First-principles data

[HSE06@PBE] AgMgHBr2 [Pmmm]: calculated smallest direct gap = 3.592 eV
[HSE06 hybrid DFT] ZrSi5N8 [R-3m]: calculated smallest direct gap = 2.911 eV
[optB88-vdW] W2Se3Te [P3m1]: calculated smallest direct gap = 1.150 eV
[HSE06@PBE] SnCSi2O8 [C2], +3% biaxial strain in the (010) plane: calculated smallest direct gap = 4.707 eV